Calculated properties

1. monoclinic Ag3Zn7Al2 (No. 10): r2SCAN meta-GGA ρλ along the worst axis 17.4 ×10⁻¹⁶ Ω m²
2. SrLaMnTiO6 (P1): r2SCAN+U hole effective mass mh* at 9° from the b* axis 1.6 m_e, hole mass mh at 21 degrees from [11−1] 1.7 m_e, hole mass mh at 11 degrees from [111] 2.4 m_e
3. Ba3CaPd (Pm-3m): r2SCAN meta-GGA average atomic basin volume of barium from Bader analysis 41.0 Å3, average atomic basin volume of calcium from Bader analysis 87.7 Å3, average atomic basin volume of palladium from Bader analysis 42.7 Å3
4. Li4Au2ZnSn (P-4m2): r2SCAN meta-GGA mean atomic volume 15.8 Å3/atom